First-principles data

* the reaction CH2CHC* → CHCHC* + H* on Mo(321): harmonic transition-state theory on rev-vdW-DF2 (remark: this method missed its lab check on barriers) log10 of the rate constant of the forward reaction in s⁻¹ at 200 °C 8.4, log10 of the rate constant of the forward reaction in s⁻¹ at 300 °C 9.2, log10 of the rate constant of the forward reaction in s⁻¹ at 400 °C 9.8, lg(k_rev/s⁻¹) at 300 °C, site-normalised, unit coverages 4.9
* surface reaction NH₃(ads) + O(ads) → NH₂(ads) + OH(ads) on Ru(0001): harmonic transition-state theory on rev-vdW-DF2 (remark: this method missed its lab check on barriers) log10 of the site-normalized forward rate constant in s⁻¹ at unit coverages, 200 °C 1.0, log10 of the site-normalized forward rate constant in s⁻¹ at unit coverages, 300 °C 3.0, log10 of the site-normalized forward rate constant in s⁻¹ at unit coverages, 400 °C 4.4, lg(k_rev/s⁻¹) at 300 °C, site-normalised, unit coverages 8.0